Compound  Case  Theory  Remark  Local magnetic moment on the Sr atom in charge state 0, within its PAW sphere [μ_B]
rhombohedral MoS2  Sr-for-Mo substitution  r2SCAN+rVV10  the spin is unsure; this charge state isn't settled  0.07